AlGe3Sr3 [C2/m] by DFT (r2SCAN) → interband ε2 (0.5 eV) 18, interband ε2 (0.75 eV) 24, interband ε2 (1 eV) 13, interband ε2 (1.25 eV) 13, interband ε2 (1.5 eV) 13, interband ε2 (2 eV) 14
Ir2La3Pd2Sn4 [Immm] by DFT (r2SCAN) → interband ε2 (3 eV) 12, interband ε2 (5 eV) 8.3
CaPt5 [P6/mmm] by DFT (r2SCAN) → interband ε2 (3 eV) 11, interband ε2 (5 eV) 5.5
GaIn3La2 [Pmm2] by DFT (r2SCAN) → interband ε2 (3 eV) 14, interband ε2 (5 eV) 8.5
Pt2CoAl [I4/mmm] by DFT (r2SCAN) → interband ε2 (0.5 eV) 20, interband ε2 (0.75 eV) 23, interband ε2 (1 eV) 23, interband ε2 (1.25 eV) 23, interband ε2 (1.5 eV) 25, interband ε2 (2 eV) 24
Ge2InRh5Y2 [P4/mbm] by DFT (r2SCAN) → interband ε2 (0.5 eV) 55, interband ε2 (0.75 eV) 41, interband ε2 (1 eV) 34, interband ε2 (1.25 eV) 25, interband ε2 (1.5 eV) 24, interband ε2 (2 eV) 18
Y3Ga3Ge2 [Cmcm] by DFT (r2SCAN) → interband ε2 (3 eV) 17, interband ε2 (5 eV) 9.5
ZrPd4Zn2Ga [P4/mmm] by DFT (r2SCAN) → interband ε2 (0.5 eV) 38, interband ε2 (0.75 eV) 32, interband ε2 (1 eV) 23, interband ε2 (1.25 eV) 25, interband ε2 (1.5 eV) 15, interband ε2 (2 eV) 12
CaIn4Se8Sn [R3m] by r2SCAN+rVV10 → interband ε2 (0.5 eV) 0.41, interband ε2 (0.75 eV) 2.8, interband ε2 (1 eV) 1.3, interband ε2 (1.25 eV) 1.6, interband ε2 (1.5 eV) 1.0, interband ε2 (2 eV) 2.5
MgNiCu4Zn2 [P4/mmm] by DFT (r2SCAN) → interband ε2 (3 eV) 9.8, interband ε2 (5 eV) 5.6
Al3CuPd [Cmc2_1] by DFT (r2SCAN) → interband ε2 (0.5 eV) 58, interband ε2 (0.75 eV) 50, interband ε2 (1 eV) 66, interband ε2 (1.25 eV) 54, interband ε2 (1.5 eV) 36, interband ε2 (2 eV) 34
CaRh2In2 [P4/mbm] by DFT (r2SCAN) → interband ε2 (3 eV) 11, interband ε2 (5 eV) 7.5
Y6SbAs3Se2 [C2/m] by r2SCAN+rVV10 → interband ε2 (3 eV) 8.7, interband ε2 (5 eV) 8.8
FeNi4Rh4 [I4/mmm] by DFT (r2SCAN) → interband ε2 (3 eV) 17, interband ε2 (5 eV) 5.7
Pd4ScYZn2 [R-3m] by DFT (r2SCAN) → interband ε2 (0.5 eV) 61, interband ε2 (0.75 eV) 20, interband ε2 (1 eV) 15, interband ε2 (1.25 eV) 14, interband ε2 (1.5 eV) 8.2, interband ε2 (2 eV) 8.1
GePd6Sc [Amm2] by DFT (r2SCAN) → interband ε2 (3 eV) 14, interband ε2 (5 eV) 7.7
CoRh2Zr6 [Amm2] by DFT (r2SCAN) → interband ε2 (3 eV) 17, interband ε2 (5 eV) 11
Ru5Ti4Y [P4/mmm] by DFT (r2SCAN) → interband ε2 (3 eV) 25, interband ε2 (5 eV) 13
Pt2Rh6W [C2/m] by DFT (r2SCAN) → interband ε2 (3 eV) 22, interband ε2 (5 eV) 5.4
Ca2InRh3 [R-3m] by DFT (r2SCAN) → interband ε2 (3 eV) 8.0, interband ε2 (5 eV) 5.1
CuNiRhS4 [Imma] by DFT (r2SCAN) → interband ε2 (3 eV) 15, interband ε2 (5 eV) 5.9
C3NO3Sc8 [R-3m] by DFT (r2SCAN) → interband ε2 (0.5 eV) 13, interband ε2 (0.75 eV) 3.7, interband ε2 (1 eV) 5.8, interband ε2 (1.25 eV) 6.1, interband ε2 (1.5 eV) 8.1, interband ε2 (2 eV) 6.0
Sr2MgRh2 [P4/mbm] by DFT (r2SCAN) → interband ε2 (3 eV) 11, interband ε2 (5 eV) 3.6
Nb2NiSn [P4/mmm] by DFT (r2SCAN) → interband ε2 (3 eV) 14, interband ε2 (5 eV) 14
Co2In9Sr [P6/mmm] by DFT (r2SCAN) → interband ε2 (3 eV) 19, interband ε2 (5 eV) 4.6
Mo3NbTaW [P2_1/m] by DFT (r2SCAN) → interband ε2 (0.5 eV) 61, interband ε2 (0.75 eV) 40, interband ε2 (1 eV) 35, interband ε2 (1.25 eV) 34, interband ε2 (1.5 eV) 32, interband ε2 (2 eV) 26
La2Ni4AgGe3 [P-4m2] by DFT (r2SCAN) → interband ε2 (0.5 eV) 70, interband ε2 (0.75 eV) 31, interband ε2 (1 eV) 22, interband ε2 (1.25 eV) 20, interband ε2 (1.5 eV) 17, interband ε2 (2 eV) 18
Nb6O21Sr7 [R-3] by DFT (r2SCAN) → interband ε2 (0.5 eV) 1.3, interband ε2 (0.75 eV) 26, interband ε2 (1 eV) 2.1, interband ε2 (1.25 eV) 0.20, interband ε2 (1.5 eV) 0.11, interband ε2 (2 eV) 0.07
As2CaCu [Cmcm] by DFT (r2SCAN) → interband ε2 (0.5 eV) 21, interband ε2 (0.75 eV) 11, interband ε2 (1 eV) 8.2, interband ε2 (1.25 eV) 6.3, interband ε2 (1.5 eV) 5.7, interband ε2 (2 eV) 7.2
AuGe2Te2 [C2/c] by r2SCAN+rVV10 → interband ε2 (3 eV) 17, interband ε2 (5 eV) 8.0
Cu6SiSn [Pmm2] by DFT (r2SCAN) → interband ε2 (3 eV) 16, interband ε2 (5 eV) 6.8
HfScTi [Cmcm] by DFT (r2SCAN) → interband ε2 (0.5 eV) 58, interband ε2 (0.75 eV) 43, interband ε2 (1 eV) 33, interband ε2 (1.25 eV) 26, interband ε2 (1.5 eV) 22, interband ε2 (2 eV) 27